Formula, Space group, Functional, Width of the hyperbolic region [eV], Absorptive part ε_2 of the interband dielectric function averaged from 800 to 2500 nm
orthorhombic TiPd₂Zn, Pmmn, r²SCAN, 0.00, 34